Simulation summary

rubidium hexachlorouranate(IV) (C2/m, monoclinic) by r²SCAN+U => magnetization M 0.22 μB/atom
TcPoF6 (C2/m, monoclinic) by r²SCAN+rVV10 => magnetization M 0.00 μB/atom
Li2Fe3VO8 (R-3m, rhombohedral) by r²SCAN+U => magnetization M 0.00 μB/atom
Li2YPuF8 (I-4, tetragonal) by r²SCAN => magnetization M 0.42 μB/atom
ZnMnTeO6 (P-31c, trigonal) by r²SCAN+U => magnetization M 0.00 μB/atom
Sc8Te (I4/mmm) by r²SCAN => magnetization M 0.03 μB/atom
Hf6FeBi2 (P-62m, hexagonal) by r²SCAN => magnetization M 0.00 μB/atom
Y2Al (P63/mmc, hexagonal) by r²SCAN => magnetization M 0.24 μB/atom
ZrMoFe (Amm2, orthorhombic) by r²SCAN => magnetization M 0.00 μB/atom
RaPuF6 (R-3m, rhombohedral) by r²SCAN => magnetization M 0.50 μB/atom
Mn4Co8GeSi3 (R-3m, rhombohedral) by r²SCAN => magnetization M 1.25 μB/atom
CsK5Ru2O9 (Pnma, orthorhombic) by r²SCAN => magnetization M 0.00 μB/atom
Na2NpTiO6 (P4mm, tetragonal) by r²SCAN => magnetization M 0.00 μB/atom
BaFeAm2S5 (I4/mcm, tetragonal) by r²SCAN => magnetization M 0.89 μB/atom
PuTe3 (Cmcm, orthorhombic) by r²SCAN+rVV10 => magnetization M 1.21 μB/atom
La2NiScSe5 (Cmc21) by r²SCAN => magnetization M 0.00 μB/atom
Y3Bi (P42/n, tetragonal) by r²SCAN+rVV10 => magnetization M 0.00 μB/atom
Cs3WF6 (P4/mnc) by r²SCAN+U => magnetization M 0.30 μB/atom
Ti6Mn5Ru (Immm, orthorhombic) by r²SCAN => magnetization M 0.38 μB/atom
Li3Cr2PuS6 (C2/m, monoclinic) by r²SCAN => magnetization M 0.92 μB/atom
Pb2MnSbO8 (C2/m) by r²SCAN => magnetization M 0.00 μB/atom
Chinese blue (BaCuSi4O10) by r²SCAN+U => magnetization M 0.06 μB/atom
Y6AlTe2 (P-62m, hexagonal) by r²SCAN+rVV10 => magnetization M 0.30 μB/atom
Ag5Zn2F12 (C2/m, monoclinic) by r²SCAN => magnetization M 0.00 μB/atom
Ba10SrCa6 (C2/m, monoclinic) by r²SCAN => magnetization M 0.00 μB/atom
C28H34CoN4O12 (P-1, triclinic) by r²SCAN+rVV10 => magnetization M 0.04 μB/atom
TiRhIn (P4/mmm, tetragonal) by r²SCAN => magnetization M 0.00 μB/atom
CrCoP (Pnma, orthorhombic) by r²SCAN => magnetization M 0.47 μB/atom
ScCo4Zn (F-43m, cubic) by r²SCAN => magnetization M 0.98 μB/atom
MgUI6 (P-31m, trigonal) by r²SCAN+rVV10 => magnetization M 0.00 μB/atom
CoGaTeO6 (C2/c, monoclinic) by r²SCAN+U => magnetization M 0.00 μB/atom
LaFeTeO6 (P-31c, trigonal) by r²SCAN+U => magnetization M 0.00 μB/atom